Computed values

formula	space group	case	method	distance from V to its farthest first-shell neighbor [Å]	strain perpendicular to the (100) plane [%]
intermetallic VPd5	Cmmm, no. 65	-0.8% (100) biaxial strain	DFT (r2SCAN)	2.755	1.053